Formula; Symmetry; Method; Result
BiSbO3; #216; r2SCAN meta-GGA; optical permittivity ε_opt 4.79
wurtzite-derived Mg2SbN3; -; HSE06 hybrid DFT; calculated minimum vertical gap between the valence and conduction bands 2.01 eV